Simulation summary

NbCu2 [I4/mmm] by optB88-vdW -> energy of formation 0.06 eV per atom